DFT results

Au₈Pd₃Mn₄ (#123) | r2SCAN meta-GGA | volume 16.9 Å³/atom
RhLaF₇ (#14) | r2SCAN shifted to the HSE06 gap | theoretical onset above band gap 0.00 eV | onset of direct absorption at 10 per μm 2.43 eV | direct absorption at 589 nm 0.00 per μm | efficiency of an ideal solar cell 0.5 μm thick by direct absorption 7.6 %
KGeON (#29) | r2SCAN meta-GGA | quadrupole coupling size (Ge) 28.5 MHz | highest NQR line (Ge) 4.68 MHz | field gradient Vzz (O) 9.60 ×10²¹ V/m² | field gradient's asymmetry (O) 0.14 | quadrupole coupling size (O) 5.94 MHz | highest NQR line (O) 1.78 MHz
UHSe2 (R3m) | r2SCAN+rVV10 shifted to the HSE06 gap | refractive index at long wavelengths 3.16 | electronic permittivity 10.0 | refractive index at 589 nm 3.10 | birefringence at long wavelengths 0.561 | birefringence at 589 nm 0.074 | onset of direct absorption at 1 per μm 1.89 eV
Sc2VRu5Si2 (P4/mbm) | r2SCAN meta-GGA | nearest neighbours (Ru–Si) 2.34 Å | nearest neighbours (V–Ru) 2.59 Å | nearest neighbours (Sc–Si) 2.73 Å
Pt₉Ho₂Ge₃ (#15) | r2SCAN meta-GGA | formation energy -0.85 eV/atom
Sr₅Ge₂Si (#140) | r2SCAN meta-GGA | reflectance (450 nm) 51 % | reflectance (550 nm) 47 % | reflectance (633 nm) 40 % | reflectance (650 nm) 39 %
Co₂LaSiP (#107) | HSE06 hybrid DFT | theoretical band gap 0.00 eV
Ga₃La₂Ge (#187) | r2SCAN meta-GGA | volume 23.6 Å³/atom
Nb₂ZnRa₃O₉ (#164) | HSE06 hybrid DFT | theoretical least direct gap 4.51 eV | theoretical band gap with spin-orbit coupling 4.27 eV | theoretical least direct gap with spin-orbit coupling 4.32 eV
La2Rh4ZnGa3 (P-4m2) | r2SCAN meta-GGA | nearest neighbours (Rh–Ga) 2.49 Å | nearest neighbours (Rh–Zn) 2.52 Å | nearest neighbours (La–Rh) 3.24 Å
NiFeCaSi₂ (#119) | r2SCAN meta-GGA | log moment slope with log volume 2.41 | hydrostatic bulk modulus 97.4 GPa
PdCu4Al2 (I4/mmm) | r2SCAN meta-GGA | field gradient Vzz (Pd) -0.47 ×10²¹ V/m² | field gradient's asymmetry (Pd) 0.26 | quadrupole coupling size (Pd) 7.50 MHz | highest NQR line (Pd) 2.22 MHz | field gradient Vzz (Al) -0.39 ×10²¹ V/m² | field gradient's asymmetry (Al) 0.08
Ba6P2I3Cl (C2/m) | r2SCAN+rVV10 | electrons per atom (filled shells, Ba 5p) 6.0 | band centre from the Fermi level (filled shells, Ba 5p) -14.75 eV | electrons per atom (filled shells, P 3p) 5.0 | band centre from the Fermi level (filled shells, P 3p) -2.30 eV | electrons per atom (filled shells, I 5p) 5.7 | band centre from the Fermi level (filled shells, I 5p) -5.46 eV
Rh₃TiGe₂ (#194) | r2SCAN meta-GGA | resistivity times mean free path along worst axis 41.4 ×10⁻¹⁶ Ω m²
In₂Mg₄Ca (#136) | r2SCAN meta-GGA | states at the Fermi level 0.38 per eV per atom
MnAl2WO8 (Cmmm) | r2SCAN+U | nearest neighbours (Al–O) 1.85 Å | nearest neighbours (Mn–O) 1.88 Å | nearest neighbours (W–O) 1.91 Å
InAuBa₄ (#15) | r2SCAN meta-GGA | volume 45.5 Å³/atom
IrMg₂ (#139) | r2SCAN meta-GGA | states at the Fermi level 0.29 per eV per atom
TbSb3S6 (P21/m) | r2SCAN+rVV10 | electron mass (along b) 0.34 m_e | electron mass (at 5° from c) 0.56 m_e | electron mass (at 5° from the normal to the bc plane) 2.7 m_e
Pu₂Rb₂O₇ (#14) | r2SCAN+U | formation energy -2.56 eV/atom
VK₂RbF₅ (#71) | r2SCAN+U | electrons per atom (filled shells, Rb 4p) 6.0 | band centre from the valence band top (filled shells, Rb 4p) -12.09 eV | electrons per atom (filled shells, K 3p) 6.0 | band centre from the valence band top (filled shells, K 3p) -14.53 eV | electrons per atom (filled shells, V 3d) 3.4 | band centre from the valence band top (filled shells, V 3d) -0.80 eV
LiNaRbBr₃ (#12) | r2SCAN+rVV10 shifted to the HSE06 gap | refractive index at long wavelengths 1.66 | electronic permittivity 2.74 | refractive index at 589 nm 1.68 | birefringence at long wavelengths 0.014 | birefringence at 589 nm 0.015 | Abbe number 38
Na₂SnB₂O₆ (#148) | r2SCAN + SOC | valence spin splitting 0.00 meV | valence spin splitting coefficient α 0.00 eV Å | conduction spin splitting 0.00 meV | conduction spin splitting coefficient α 0.00 eV Å